Calculated properties

Within r2SCAN+rVV10, I41/amd In2S3(001) on I41/a BaMoO4(001) is found to have a work of separation per unit area of 0.692 J/m^2, a minimum atom–atom distance between film and substrate of 2.25 Å and an interfacial dipole of 0.972 eV.
Within r2SCAN+rVV10, MgCl₂(0001) (P-3m1) on top of GaSb(110) (F-43m) is found to have a work of separation per unit area of 0.139 J/m^2, a minimum atom–atom distance between film and substrate of 3.64 Å and an interfacial dipole of -0.0530 eV.
Within r2SCAN+rVV10, RuO₂(101) (P4₂/mnm) on top of WSe₂(0001) (P6₃/mmc) (remark: this method failed a lab check: work of separation) is found to have a work of separation per unit area of 0.461 J/m^2.
Pm-3m CuAu3(110) on F-43m ZnSe(110) was studied in r2SCAN+rVV10 (remark: this method failed a lab check: work of separation), where its work of separation per unit area equals 1.18 J/m^2.